r2SCAN run on a Ge dangling bond (backed by two Ge and one O) with added H near the interface of HfO2 on Ge(001), 0.3 Å into the Ge from interface 2, the lower (001) face of Ge against HfO2 (remark: one site in one model; a lower structure may be missing; not checked against measurements) finished: binding energy referenced to interstitial hydrogen 5.3 Å inside the germanium (positive when bound, Fermi level at the germanium valence band edge) = 1.87 eV, energy released on capture of an interstitial H atom from 5.3 Å inside the Ge with the Fermi level midway between the VBM and CBM of Ge = 1.87 eV, hydrogen binding energy relative to its interstitial position 5.3 Å into the germanium (Fermi energy at the conduction-band minimum of Ge, positive if favourable) = 1.72 eV